Y2Pd6P3 in P-62m by r²SCAN → unscreened plasma energy of the conduction electrons 3.16 eV, minimum unscreened plasma energy over polarizations 2.92 eV, energy of the lowest plasmon mode 13.68 eV, localized surface plasmon resonance quality factor −ε_1/ε_2 at 633 nm 0.03, total solar absorptance of an opaque surface 43 %, luminous transmittance T_lum for a 10 nm thin film 25 %
ScIn in P4/mmm by r²SCAN → unscreened plasma energy of the conduction electrons 4.05 eV, minimum unscreened plasma energy over polarizations 3.81 eV, energy of the lowest plasmon mode 13.07 eV, total solar absorptance of an opaque surface 47 %, luminous transmittance T_lum for a 10 nm thin film 26 %, hyperbolic spectral bandwidth Δ(ħω) 0.00 eV
Cu₆AuGe in P6̄m2 by r²SCAN → unscreened plasma energy of the conduction electrons 5.98 eV, minimum unscreened plasma energy over polarizations 5.46 eV, energy of the lowest plasmon mode 12.64 eV, localized surface plasmon resonance quality factor −ε_1/ε_2 at 633 nm 1.2, total solar absorptance of an opaque surface 24 %, luminous transmittance T_lum for a 10 nm thin film 29 %
SrMg₄Ga₄ in P4₂/nmc by r²SCAN → unscreened plasma energy of the conduction electrons 2.71 eV, minimum unscreened plasma energy over polarizations 1.84 eV, energy of the lowest plasmon mode 12.02 eV, localized surface plasmon resonance quality factor −ε_1/ε_2 at 633 nm 0.18, total solar absorptance of an opaque surface 35 %, luminous transmittance T_lum for a 10 nm thin film 14 %
Hf2CuAl3 in R-3m by r²SCAN → unscreened plasma energy of the conduction electrons 3.77 eV, total solar absorptance of an opaque surface 45 %, luminous transmittance T_lum for a 10 nm thin film 23 %, avg. Im ε_inter for λ from 800 to 2500 nm 33
Ca₂RuZnN in P4/mmm by r²SCAN → unscreened plasma energy of the conduction electrons 4.41 eV, minimum unscreened plasma energy over polarizations 3.16 eV, energy of the lowest plasmon mode 8.88 eV, localized surface plasmon resonance quality factor −ε_1/ε_2 at 633 nm 0.54, total solar absorptance of an opaque surface 37 %, luminous transmittance T_lum for a 10 nm thin film 33 %
Mg₅ZnIn₈ in I4̄ by r²SCAN → unscreened plasma energy of the conduction electrons 5.45 eV, minimum unscreened plasma energy over polarizations 4.30 eV, energy of the lowest plasmon mode 11.30 eV, localized surface plasmon resonance quality factor −ε_1/ε_2 at 633 nm 1.4, total solar absorptance of an opaque surface 16 %, luminous transmittance T_lum for a 10 nm thin film 14 %
Sc3MgC4 in Immm by r²SCAN → unscreened plasma energy of the conduction electrons 2.97 eV, minimum unscreened plasma energy over polarizations 2.31 eV, energy of the lowest plasmon mode 12.33 eV, total solar absorptance of an opaque surface 53 %, luminous transmittance T_lum for a 10 nm thin film 39 %, hyperbolic spectral bandwidth Δ(ħω) 0.00 eV
UFe₄Al₈ in I4/mmm by r²SCAN → unscreened plasma energy of the conduction electrons 2.45 eV, energy of the lowest plasmon mode 17.24 eV, localized surface plasmon resonance quality factor −ε_1/ε_2 at 633 nm 0.01, total solar absorptance of an opaque surface 43 %, luminous transmittance T_lum for a 10 nm thin film 22 %, avg. Im ε_inter for λ from 800 to 2500 nm 40
MoCrCo₂ in P4/mmm by r²SCAN → unscreened plasma energy of the conduction electrons 5.24 eV, minimum unscreened plasma energy over polarizations 4.77 eV, energy of the lowest plasmon mode 9.67 eV, total solar absorptance of an opaque surface 36 %, luminous transmittance T_lum for a 10 nm thin film 11 %, hyperbolic spectral bandwidth Δ(ħω) 0.00 eV
PtSn4 in Ccce by r²SCAN → unscreened plasma energy of the conduction electrons 3.82 eV, minimum unscreened plasma energy over polarizations 3.66 eV, energy of the lowest plasmon mode 14.56 eV, localized surface plasmon resonance quality factor −ε_1/ε_2 at 633 nm 0.21, total solar absorptance of an opaque surface 32 %, luminous transmittance T_lum for a 10 nm thin film 12 %
Y₂ScZn₃ in P4/mmm by r²SCAN → unscreened plasma energy of the conduction electrons 4.03 eV, minimum unscreened plasma energy over polarizations 3.47 eV, energy of the lowest plasmon mode 12.91 eV, total solar absorptance of an opaque surface 48 %, luminous transmittance T_lum for a 10 nm thin film 26 %, hyperbolic spectral bandwidth Δ(ħω) 0.00 eV
Pd5AuP2 in Immm by r²SCAN → unscreened plasma energy of the conduction electrons 4.09 eV, minimum unscreened plasma energy over polarizations 3.95 eV, energy of the lowest plasmon mode 16.34 eV, localized surface plasmon resonance quality factor −ε_1/ε_2 at 633 nm 0.55, total solar absorptance of an opaque surface 39 %, luminous transmittance T_lum for a 10 nm thin film 34 %
Ba4Cu3Zn in Pmm2 by r²SCAN → unscreened plasma energy of the conduction electrons 2.78 eV, minimum unscreened plasma energy over polarizations 2.41 eV, energy of the lowest plasmon mode 6.80 eV, localized surface plasmon resonance quality factor −ε_1/ε_2 at 633 nm 0.75, total solar absorptance of an opaque surface 40 %, luminous transmittance T_lum for a 10 nm thin film 46 %
Y₂AlSn₂ in Immm by r²SCAN → unscreened plasma energy of the conduction electrons 4.40 eV, minimum unscreened plasma energy over polarizations 3.03 eV, energy of the lowest plasmon mode 13.56 eV, total solar absorptance of an opaque surface 46 %, luminous transmittance T_lum for a 10 nm thin film 28 %, hyperbolic spectral bandwidth Δ(ħω) 0.00 eV
Ta4MnFe3 in P4/mmm by r²SCAN → unscreened plasma energy of the conduction electrons 4.34 eV, minimum unscreened plasma energy over polarizations 3.46 eV, energy of the lowest plasmon mode 21.19 eV, total solar absorptance of an opaque surface 43 %, luminous transmittance T_lum for a 10 nm thin film 15 %, hyperbolic spectral bandwidth Δ(ħω) 0.00 eV
Y₂Ag₂Sn₃ in Cmcm by r²SCAN → unscreened plasma energy of the conduction electrons 2.70 eV, minimum unscreened plasma energy over polarizations 1.73 eV, energy of the lowest plasmon mode 13.12 eV, total solar absorptance of an opaque surface 46 %, luminous transmittance T_lum for a 10 nm thin film 21 %, hyperbolic spectral bandwidth Δ(ħω) 0.00 eV
Mg₆PtAg₂ in P3̄m1 by r²SCAN → unscreened plasma energy of the conduction electrons 7.07 eV, minimum unscreened plasma energy over polarizations 6.80 eV, energy of the lowest plasmon mode 10.25 eV, localized surface plasmon resonance quality factor −ε_1/ε_2 at 633 nm 1.3, total solar absorptance of an opaque surface 21 %, luminous transmittance T_lum for a 10 nm thin film 24 %
DyZn₁₂ in I4/mmm by r²SCAN → unscreened plasma energy of the conduction electrons 5.91 eV, minimum unscreened plasma energy over polarizations 5.13 eV, energy of the lowest plasmon mode 12.38 eV, total solar absorptance of an opaque surface 32 %, luminous transmittance T_lum for a 10 nm thin film 10 %, hyperbolic spectral bandwidth Δ(ħω) 0.00 eV
Sr₂CuAu₄Zn₃ in P4̄m2 by r²SCAN → unscreened plasma energy of the conduction electrons 5.39 eV, minimum unscreened plasma energy over polarizations 4.24 eV, energy of the lowest plasmon mode 8.41 eV, localized surface plasmon resonance quality factor −ε_1/ε_2 at 633 nm 0.91, total solar absorptance of an opaque surface 27 %, luminous transmittance T_lum for a 10 nm thin film 30 %
Ca2LaMg9 in R-3m by r²SCAN → unscreened plasma energy of the conduction electrons 3.60 eV, minimum unscreened plasma energy over polarizations 3.51 eV, energy of the lowest plasmon mode 10.22 eV, localized surface plasmon resonance quality factor −ε_1/ε_2 at 633 nm 1.1, total solar absorptance of an opaque surface 27 %, luminous transmittance T_lum for a 10 nm thin film 35 %
C14 Laves phase CsNa₂ by r²SCAN → unscreened plasma energy of the conduction electrons 2.77 eV, minimum unscreened plasma energy over polarizations 2.68 eV, energy of the lowest plasmon mode 4.42 eV, spectral width of the transmission window above the plasmon 8.24 eV, localized surface plasmon resonance quality factor −ε_1/ε_2 at 633 nm 2.4, total solar absorptance of an opaque surface 25 %
Y2RhPt in P4/mmm by r²SCAN → unscreened plasma energy of the conduction electrons 5.85 eV, minimum unscreened plasma energy over polarizations 5.67 eV, energy of the lowest plasmon mode 11.35 eV, localized surface plasmon resonance quality factor −ε_1/ε_2 at 633 nm 0.57, total solar absorptance of an opaque surface 39 %, luminous transmittance T_lum for a 10 nm thin film 43 %
La₆YS₈ in Fm3̄m by r2SCAN+rVV10 → unscreened plasma energy of the conduction electrons 3.64 eV, energy of the lowest plasmon mode 1.90 eV, spectral width of the transmission window above the plasmon 0.00 eV, total solar absorptance of an opaque surface 53 %, luminous transmittance T_lum for a 10 nm thin film 81 %, avg. Im ε_inter for λ from 800 to 2500 nm 4.7